Computed values

At the r2SCAN level, Cl solute atom at the [001] symmetric tilt Σ5 (210) grain boundary in face-centred cubic Au (replacing Au at the most compressed boundary site, coverage of one solute atom per 0.76 nm²) (remark: this method missed its lab check) shows a solute binding energy relative to a substitutional site in bulk Au, negative if bound of -0.06 eV.